- the gas-phase reaction Ni(guan)2 → Ni(guan) + guan, guan: N,N'-diisopropyl-2-dimethylamidoguanidinato: PBE0-D3(BJ) (remark: a ground state's spin is unsure) Ni-N internuclear distance to the outgoing ligand in the undissociated reactant 1.934 Å, total Wiberg-Mayer bond index to the leaving ligand 0.80, QTAIM charge of the leaving ligand in the reactant -0.49 e, electronic dissociation energy with fragments kept at their geometries in the reactant 459 kJ mol⁻¹
- trigonal Ni2Al3 [P-3m1, No. 164], stoichiometric crystal: RPBE + transition-state theory with r2SCAN vibrations (remark: the same calculation in r2SCAN missed its lab check on diffusion in compounds; leaves out a mechanism that could be faster; a lower path may exist) Ea of Al net-transport diffusivity (not tracer) at 300 °C, ⊥ c 3.09 eV, log10 D of Al (D in cm²/s, net transport, not tracer) at 100 °C, perpendicular to the c axis -42.9, log10 D of Al (D in cm²/s, net transport, not tracer) at 300 °C, perpendicular to the c axis -28.4, log10 D of Al (D in cm²/s, net transport, not tracer) at 400 °C, perpendicular to the c axis -24.3
- gas-phase silylation reaction Zn(CH3)2 + Si2H6 → Zn(SiH3)(CH3) + SiH3CH3: ωB97X-D3(BJ) length of the reacting Zn–C bond in the first reactant 1.94 Å, Mayer bond index for the Zn-C bond that reacts in the first reactant 1.01, atomic charge of Zn in the first reactant from Hirshfeld population analysis 0.48 e, interatomic distance of the second reactant's Si–Si bond involved in the reaction 2.33 Å, MBO of the reacting Si–Si bond in reactant 2 0.95, Hirshfeld atomic charge of Si at the reaction center in reactant 2 0.2 e
- TaN [Fm-3m], randomly placed Ta vacancies, 2.9 per 100 lattice sites, or 6% of the Ta sites: GGA-PBEsol (remark: the perfect host distorts too; part may come from the host's own distortion) root-mean-square displacement of atoms from their ideal lattice positions 0.14 Å, largest principal strain against the perfect crystal at equal volume (in any cell, uncertain by up to 2 points) 1.3 %
- monoclinic (P21/c) Hf0.5Zr0.5O2 with Gd on 6.25% of the cation sites and Ta on 6.25% of the cation sites, stress-free, one quasi-random Hf14Zr14Gd2Ta2O64 cell: HSE (remark: not checked against measurements) average ion-clamped dielectric constant ε∞ 4.41
- beta-Si3N4, missing nitrogen atom paired with a carbon-on-silicon substitution, charge +1, Cs symmetry, atom: the defect's C, with 3 N as neighbours: r²SCAN largest eigenvalue of the on-site force-constant matrix (all other atoms held fixed) 53.2 eV/Å², intermediate principal value of the onsite force-constant tensor Φii (all other atoms clamped) 46.9 eV/Å², minimum principal value of the onsite force-constant tensor Φii (all other atoms clamped) 20.0 eV/Å²
- WAlB [Cmcm], r2SCAN structure, axes c < a < b: GGA-PBEsol ρ₀λ product along a (constant mean free path approximation) 13.8 ×10⁻¹⁶ Ω m², b-axis ρ₀λ figure of merit in the constant-mean-free-path approximation 50.6 ×10⁻¹⁶ Ω m², ρλ along the c axis at constant λ 23.1 ×10⁻¹⁶ Ω m², constant-mean-free-path ρλ (harmonic mean over the three principal axes) 22.1 ×10⁻¹⁶ Ω m²
- the gas-phase dissociation B(OEt) → B + OEt: ωB97M-V//ωB97X-D3(BJ) (remark: not checked against measurements; a structure keeps a stray imaginary mode) bond dissociation energy at 0 K 6.29 eV
- CH3NH* dissociation to CH2NH* + H* on Ni-terminated δ-Ni2Si(100) (cell axes ordered b < a < c): harmonic transition-state theory on r2SCAN+rVV10//rev-vdW-DF2 (remark: the same calculation in rev-vdW-DF2 missed its lab check on barriers) log10 kf(200 °C) in s⁻¹ 4.7, log10 kf(300 °C) in s⁻¹ 6.1, log10 kf(400 °C) in s⁻¹ 7.1, log10 kb (s⁻¹ per site, unit coverages) at 300 °C 9.4
- monoclinic CuAl [C2/m, No. 12], off-center H on the Cu site, the 2a Cu site, cell with β = 125°: GGA-PBEsol (remark: not checked against measurements) ΔEf relative to the most stable H site (Cu-rich limit set by E_f = 0 for a native defect) 0.82 eV, ΔEf relative to the most stable H site (Al-rich limit set by E_f = 0 for a native defect) 0.52 eV, formation energy above that of the most favorable H site, for chemical potentials at the middle of their allowed range 0.59 eV
- alpha-quartz SiO2 [P3221], interstitial Pt, net spin 1 μB at charge +1 and 0 μB at charge 0: HSE (remark: such barriers missed their lab check, and real ones can be far lower) Marcus barrier height for electron trapping at the defect with charge +1 1.01 eV, classical activation energy for hole capture at charge 0, from the CC diagram 1.14 eV, Marcus hole-capture barrier, q = 0 0.59 eV
- near-interface regular Si-Si bond in SiO2 on Si(001), 0.2 Å into the amorphous SiO2 from interface 2, total charge 0, reaction: Si-Si + HCl → Si-Cl + H-Si: r²SCAN (remark: one path at one site in one model; an end point may not be fully relaxed; the path dips below its end; not checked against measurements) energy change from the isolated neutral site and gaseous HCl to the final state 1.96 eV